Within r2SCAN with spin–orbit coupling, the Lu-Zn compound LuZn2 [Imma, No. 74] (r²SCAN geometry, a < b < c setting) is found to have a ballistic-limit conductance per cross-sectional area, current crossing the (111) plane of 0.564 ×10¹⁵ S/m².

(tert-butylimido)tris(dimethylamido)tantalum adsorbed on a full inhibitor layer of butanethiol (bound by BuSH → C4H9* + S* + ½ H2; 2.7 per nm²), less one molecule per cell, on bare W(110) (1.48 nm² cell, gas at 10 Pa) was studied in transition-state theory on rev-vdW-DF2//r2SCAN+rVV10 (remark: not checked against measurements; the inhibitors move aside, over an unknown barrier; with estimated vibrations), where its log10(θ) at adsorption-desorption equilibrium for the intact molecule, 250 °C, reactions ignored equals -11.8.

Al-substituted polar orthorhombic ZrO2 with Al on 18.8% of cation sites and 4.69% of the O sites vacant to compensate it (σ = 0, single SQS configuration, Zr26Al6O61) was studied in r2SCAN+rVV10 (remark: the polar phase is strongly distorted), where its density equals 5.526 g/cc and its ω_eff of the polar phonons equals 289 cm^-1.

Within transition-state theory on r2SCAN+rVV10, the reaction [C4H9S]* + AlMe2(OiPr) → Me* + [C4H9S]AlMe(OiPr)* (AlMe2(OiPr) = isopropoxodimethylaluminium) at a full inhibitor layer of butanethiol (bound by BuSH → C4H9S* + ½ H2; 5.7 per nm²), less one molecule per cell, on clean (0001) surface of ruthenium (1.57 nm² supercell, gas pressure 10 Pa) (remark: not checked against measurements; from a constrained structure, not a true saddle; the product can fall back, so it assumes a further step that takes 1 s; the separated products may be too high; the top may be a constrained point on the way into the layer; with estimated vibrations) is found to have a log10 of the net rate per site in s⁻¹ at 150 °C, ignoring competing reactions of 0.3, a log10 of the net rate per site in s⁻¹ at 250 °C, ignoring competing reactions of -2.7 and a log10 of the net rate per site in s⁻¹ at 350 °C, ignoring competing reactions of -4.8.

Within rev-vdW-DF2, CCCHCHCC* → CHCHCC* + C2* on Mo(111) is found to have a r‡(C–C), breaking bond of 1.68 Å, a rigid-slab imaginary frequency at the first-order saddle point, given as a positive number of 250 cm^-1, a Q_ads^TS (Bader, net) of -3.28 e and an E_ZPE(TS) − E_ZPE(IS) of -0.07 eV.

A Zn atom (bonded to 5 O; 3.84 Å from the defect) at an O vacancy holding two H (charge +2; as one H on metal and a hydroxyl; the missing O was bonded to 1 In and 3 Zn; nearest metals Zn at 1.9 Å, Zn at 2.2 Å, In at 2.3 Å, Zn at 2.8 Å and Zn at 3.1 Å) in amorphous In-Zn mixed oxide with a molar In-to-Zn ratio of 1:5 was studied in HSE06 on r2SCAN geometries (remark: such values missed their lab check; a learned potential made the glass), where its C_Q(⁶⁷Zn) equals 23.6 MHz.

The reaction Si2H6(g) → Si2H5* + H* (dissociative adsorption; Si2H5 goes to the Si atom and H to the As atom) at the two atoms of one dimer (bare Si and bare As) on clean Si(001)-2×1 (2.36 nm² cell) was studied in transition-state theory on RPBE//r2SCAN+rVV10 (remark: r2SCAN+rVV10 missed its lab check on barriers; a lower path may exist), where its log rate (base 10, s⁻¹ per free site) with the gas at 1 Torr as the initial state, at 400 °C equals -6.4, its log rate (base 10, s⁻¹ per free site) with the gas at 1 Torr as the initial state, at 600 °C equals -4.4, its log rate (base 10, s⁻¹ per free site) with the gas at 1 Torr as the initial state, at 800 °C equals -3.1 and its log rate (base 10, s⁻¹ per free site) with the gas at 1 Torr as the initial state, at 1000 °C equals -2.2.

Within HSE06 hybrid DFT, ruthenium atom replacing platinum in a free-standing 1T-PtSe2 monolayer (remark: such values missed their lab check) is found to have an ε(+1/0) − E_v of -0.10 eV, an E_c − ε(+1/0) of 2.08 eV, a CTL (+1/0) w.r.t. vacuum of -6.24 eV, an ε(0/-1) − E_v of 0.96 eV, an E_c − ε(0/-1) of 1.02 eV and a CTL (0/-1) w.r.t. vacuum of -5.17 eV.

an extra Pb atom in amorphous InGaZnO4 (charge +4, Fermi level at mid-gap, mean over cells' lowest sites) was studied in r2SCAN+rVV10 on r2SCAN geometries (remark: not checked against measurements; a learned potential made the glass), where its E_sol (ref. bulk Pb) equals -0.64 eV and its solution energy referenced to the isolated Pb atom equals -3.74 eV.

An O atom (bonded to 3 In and 1 Ga; 3.14 Å from the defect) at an O vacancy (charge 0; the missing O was bonded to 2 Ga and 1 Zn; nearest metals Ga at 1.4 Å, Ga at 1.6 Å, Zn at 2.2 Å, Ga at 3.3 Å and In at 3.3 Å) in low-density a-InGaZnO4 model with ρ = 5.24 g·cm⁻³ was studied in r2SCAN meta-GGA (remark: not checked against measurements; a learned potential made the glass; with the core hole its sign may differ), where its O 1s XPS binding energy shift (initial-state approximation) referenced to the mean of all O sites in the defect-free film equals -0.12 eV and its defect-induced initial-state shift in the O 1s binding energy of the same atom equals -0.12 eV.

the hydrogen atom adsorbed on the Al/Ir termination of IrAl(110) (H adlayer at 9.8 at./nm² (5 at./cell), energetically preferred site of the most weakly held atom, rest of the layer still on the surface) was studied in rev-vdW-DF2, where its max. host atom displacement (combined effect of all H in the cell) equals 0.12 Å and its substrate distortion energy E_dist per cell from all hydrogen atoms combined equals 0.26 eV.

A C atom (in CH3; bonded to 3 H, and to In of the surface) of reacted GaMe3 (split into C2H6Ga (on P) and CH3 (on In)) on InP(110) (clean surface) (surface coverage 0.68 nm⁻²) was studied in r2SCAN on r2SCAN+rVV10 geometries (remark: other products may be lower), where its initial-state Bader charge of C (no core hole) equals -0.35 e, its q_Bader(C) with the core hole (hole charge included) equals -1.20 e and its adsorbate's uptake of Bader electrons in response to core ionisation (overstates the charge transfer) equals 0.42.

a van der Waals stack of 3 MoSe2 monolayers in AbA/BcB/AbA registry (stacking sequence read from the bottom up, capital letters denote anions) was studied in rev-vdW-DF2 with spin-orbit coupling (remark: not checked against measurements), where its calculated E_g equals 0.99 eV.

the In⁺ + I⁻ ion-pair channel in gas-phase electron–InI collisions was studied in r2SCAN-D4//ωB97X-D3(BJ) (remark: not checked against measurements), where its 0 K thermochemical threshold energy equals 6.17 eV.

Within ωB97M-V//ωB97X-D3(BJ), gaseous SiF3(Me-amd) (name: (N,N'-dimethylacetamidinato)trifluorosilane) (remark: the ion is at best metastable) is found to have a contribution of carbon 2p atomic orbitals to the molecular orbital holding the excess electron in the relaxed anion of 45 %, a contribution of nitrogen 2p atomic orbitals to the molecular orbital holding the excess electron in the relaxed anion of 25 %, a contribution of hydrogen 1s atomic orbitals to the molecular orbital holding the excess electron in the relaxed anion of 10 %, a contribution of carbon 2s atomic orbitals to the molecular orbital holding the excess electron in the relaxed anion of 6 %, an excess-electron MO fraction outside the free atoms' occupied AO shells (optimized anion) of 8 % and a √⟨r²⟩ of the excess-electron orbital at the anion's equilibrium structure of 1.9 Å.

Within r2SCAN meta-GGA, two H sitting in one O vacancy of amorphous In-Ga-Zn oxide having In:Ga:Zn = 4:1:1 (site-averaged) (remark: a learned potential made the glass; not checked against measurements; in r2SCAN it would probably ionise first at some sites) is found to have a minimum one-step diffusion barrier for H hopping between metal neighbors in the 0 charge state of 0.83 eV.